DFT results

Calculations on Rb2GeS3 (C2/m) with r2SCAN+rVV10 yield a hole effective mass along [010] of 2.1 m0, a hole eff. mass (4° from ab-plane normal) of 3.2 m0 and an effective mass of holes at 4° to the a-axis of 6.2 m0.
Calculations on monoclinic AgHfGe₂O₇ (C2) with r2SCAN meta-GGA yield a hole mass 6° off the bc-plane normal of 2.4 m0, a hole effective mass m_h* at 6° from [001] of 6.3 m0 and a hole effective mass along [010] of 23 m0.
With r2SCAN+U, we obtain for SrMgCr(PO4)2 (P-1) a hole effective mass along the a axis of 3.7 m0.
With r2SCAN meta-GGA, we obtain for orthorhombic Ba₄La₂Cu₆O₁₃ (Fmmm) a hole effective mass along the a axis of 0.70 m0, a hole effective mass along [010] of 0.89 m0 and a c-axis hole effective mass of 20 m0.
With r2SCAN+rVV10, we obtain for triclinic C₂₂H₂₅NO₅S (P1) an effective mass of holes at 17° to the a-axis of 6.1 m0 and a hole mass m_h at 18° off the b-axis of 23 m0.
With r2SCAN+rVV10, we obtain for monoclinic Ga₂Te₂ICl (Cm) a hole effective mass along [010] of 0.31 m0, a hole eff. mass (30° from ab-plane normal) of 1.8 m0 and an effective hole mass 8° away from the [10−1] direction of 2.9 m0.
With r2SCAN meta-GGA, we obtain for wurtzite GaN an ab-plane hole mass of 1.4 m0 and a c-axis hole effective mass of 1.7 m0. Measurements on it find a hole mass of 0.68 m_e (wurtzite, in the basal plane, crystal-field split-off hole) and a hole mass of 0.3 m_e (wurtzite, along c, crystal-field split-off hole).
With r2SCAN meta-GGA, we obtain for K3TaF8 (P63mc) a c-axis hole effective mass of 1.6 m0.
Calculations on monoclinic Sr₈Ni₃N₈ (C2/m) with r2SCAN meta-GGA yield a hole effective mass along [010] of 0.79 m0 and a hole effective mass along the a axis of 6.4 m0.
Calculations on monoclinic Cs₂GeSe₄ (C2/m) with r2SCAN+rVV10 yield a hole effective mass along [010] of 0.35 m0, a hole effective mass along the a axis of 2.7 m0 and a m_h* (⊥ ab plane) of 15 m0.
With r2SCAN+rVV10, we obtain for rhombohedral PaOCl (R-3m) an ab-plane hole mass of 11 m0 and a c-axis hole effective mass of 7.5 m0.
Calculations on monoclinic SrCl₂F₂ (C2/m) with r2SCAN meta-GGA yield a hole effective mass along [010] of 1.5 m0 and a hole mass 4° off the bc-plane normal of 38 m0.
Calculations on trigonal Cs₂KI₃ (P-3m1) with r2SCAN+rVV10 yield an ab-plane hole mass of 3.2 m0 and a c-axis hole effective mass of 3.9 m0.
With r2SCAN+rVV10, we obtain for triclinic C₁₄H₁₈Br₂N₂S₂ (P-1) an effective hole mass 4° away from the [1−10] direction of 1.5 m0, an effective hole mass 24° away from the [110] direction of 10 m0 and a hole eff. mass (8° from ab-plane normal) of 34 m0.
Calculations on orthorhombic KAgZnSe₂ (Cmme) with r2SCAN+rVV10 yield a hole effective mass along the a axis of 0.28 m0, a hole effective mass along [010] of 1.2 m0 and a c-axis hole effective mass of 1.2 m0.
With r2SCAN+rVV10, we obtain for monoclinic TlNBr (P2₁/c) a hole effective mass along [010] of 0.45 m0, a c-axis hole effective mass of 0.67 m0 and a hole effective mass along a* of 40 m0.
Calculations on tetragonal Cs₂OsO₂Br₄ (I4/mmm) with r2SCAN+rVV10 yield an ab-plane hole mass of 1.7 m0.
With r2SCAN+rVV10, we obtain for orthorhombic B₆H₁₀ (Cmc2₁) a hole effective mass along [010] of 2.6 m0, a hole effective mass along the a axis of 4.0 m0 and a c-axis hole effective mass of 5.9 m0.
With r2SCAN meta-GGA, we obtain for trigonal Ac₂PH₂I (P-3m1) an ab-plane hole mass of 0.37 m0.
With r2SCAN+rVV10, we obtain for Ba5Sn2As6 (Pbam) a c-axis hole effective mass of 0.21 m0, a hole effective mass along the a axis of 3.1 m0 and a hole effective mass along [010] of 3.2 m0.
Calculations on trigonal TlBiCoF₆ (P3) with r2SCAN+U yield an ab-plane hole mass of 7.2 m0 and a c-axis hole effective mass of 7.3 m0.
With r2SCAN+rVV10, we obtain for tetragonal Cs₅AgBr₄ (I4/mmm) an ab-plane hole mass of 0.49 m0.
Calculations on monoclinic SrMg₂Ga₂N₄ (Cm) with r2SCAN meta-GGA yield a hole effective mass along [010] of 2.0 m0, a hole mass 3° off the bc-plane normal of 2.0 m0 and a hole effective mass m_h* at 3° from [001] of 3.6 m0.
With r2SCAN+rVV10, we obtain for monoclinic Tl₂Sn₂S₅ (C2/c) a hole effective mass m_h* at 8° from [001] of 0.50 m0, a hole effective mass along [010] of 1.4 m0 and a hole mass 8° off the bc-plane normal of 4.4 m0.
With r2SCAN meta-GGA, we obtain for monoclinic K₂TiSi₆O₁₅ (P2₁) a hole effective mass along [010] of 5.1 m0 and a c-axis hole effective mass of 9.2 m0.
With r2SCAN+rVV10, we obtain for tetragonal Tl₄InI₅ (I4/m) an ab-plane hole mass of 0.84 m0 and a c-axis hole effective mass of 0.31 m0.
Calculations on colquiriite-type LiCaGaF₆ with r2SCAN meta-GGA yield an ab-plane hole mass of 34 m0 and a c-axis hole effective mass of 14 m0.
With r2SCAN+rVV10, we obtain for C14H10FNO2 (P21) a hole effective mass along the a axis of 1.3 m0.
With r2SCAN meta-GGA, we obtain for orthorhombic KCe₂CuS₄ (Cmcm) a hole effective mass along [010] of 33 m0.
Calculations on RbSr(BH4)3 (Pna21) with r2SCAN meta-GGA yield a hole effective mass along [010] of 3.8 m0, a hole effective mass along the a axis of 4.2 m0 and a c-axis hole effective mass of 14 m0.
With r2SCAN meta-GGA, we obtain for trigonal BaPaNbO₆ (P-31c) an ab-plane hole mass of 2.1 m0 and a c-axis hole effective mass of 5.2 m0.
With r2SCAN+U+rVV10, we obtain for monoclinic RbTiVBr₆ (C2/c) a hole effective mass along the a axis of 17 m0 and a hole effective mass along [010] of 28 m0.